First-principles data

## Zr2Ir2Au (P4/mbm)
r²SCAN results
nearest neighbours (Zr–Ir): 2.68 Å
nearest neighbours (Ir–Au): 2.95 Å

## intermetallic CaZrZn$_{17}$ (R3m, no. 160)
r²SCAN results
nearest neighbours (Zn–Zn): 2.50 Å
nearest neighbours (Zr–Zn): 2.95 Å
nearest neighbours (Ca–Zn): 3.10 Å

## intermetallic Rh$_{3}$Ir (P4/mmm, no. 123)
r²SCAN results
nearest neighbours (Rh–Ir): 2.69 Å
nearest neighbours (Rh–Rh): 2.69 Å

## Br$_{6}$GePbTl$_{2}$ (P2$_{1}$/c, no. 14)
r2SCAN+rVV10 results
nearest neighbours (Ge–Br): 2.78 Å
nearest neighbours (Pb–Br): 2.99 Å
nearest neighbours (Tl–Br): 3.27 Å